Calculated properties

Task: estimate the detailed balance with unit sticking on rev-vdW-DF2 result for Al(CH3)2Cl adsorbed on the Ni (111) facet (remark: this method missed its lab check on binding energies; a bond is so stretched that an adsorbate may be little more than its pieces; a pose with a barely broken bond is lower; some starts fell apart, so it may be short-lived).
Answer: base-10 logarithm of the desorption rate constant in s⁻¹ at 200 °C 1.6, base-10 logarithm of the desorption rate constant in s⁻¹ at 300 °C 4.3 and base-10 logarithm of the desorption rate constant in s⁻¹ at 400 °C 6.1